Computed values

the gas-phase abstraction ScCp2Cl + CH3 → ScCp2 + CH3Cl was studied in ωB97X-D3(BJ), where its length of the reacting Sc–Cl bond in the first reactant equals 2.37 Å, its BO_Mayer(Sc–Cl) of the reacting bond in reactant 1 equals 1.00 and its Hirshfeld stockholder charge of the first reactant's scandium atom equals 0.44 e.
orthorhombic antipolar Hf0.5Zr0.5O2 (space group No. 61, Pbca) containing tin on 6.25% of its cation sites (epitaxial constraint: polar phase (001), biaxial strain 0%, orientation of lowest energy for this phase, 1 SQS, Hf15Zr15Sn2O64) was studied in r2SCAN+rVV10 (remark: not checked against measurements), where its energy difference from the polar Pca2_1 film, E − E_film(Pca2_1) equals -14.1 meV per formula unit.